Calculated properties

When the Li interstitial in ferroelectric orthorhombic zirconium dioxide is calculated with r²SCAN with HSE06 band edges (remark: further charges may be stable), the spectral width of the emission at T = 300 K (h⁺ capture, initial q = 0) is 0.61 eV.
When C on the N site in InAlN$_2$ (No. 122) is calculated with r²SCAN with HSE06 band edges, the spectral width of the emission at T = 300 K (h⁺ capture, initial q = -1) is 0.40 eV.